First-principles data

DFT-r2SCAN predicts that Ag diffusing by the vacancy mechanism in iridium monosilicide (Pnma) (at an Ir lattice site with a paired Ir vacancy, cell axes ordered b < a < c) has a Bader charge on Ag at the saddle point of -0.15 e, a magnetic moment of Ag at the transition state of 0 μB, a relaxation volume at the saddle point of 1.3 Å3, a d_min(Ag-Si) at the TS of 2.54 angstrom and a d_min(Ag-Ir) at the TS of 2.76 angstrom.